First-principles data

- an O vacancy near the interface of amorphous Al2O3 on SnO(001), 1.5 Å into the amorphous Al2O3 from interface 2, at a site bonded to 3 Al: TASK (remark: one site in one model; one charge is only metastable; the same calculation in HSE06 missed its lab check) Fermi level position above the SnO VBM where the stable charge state changes between +1 and 0 -0.59 eV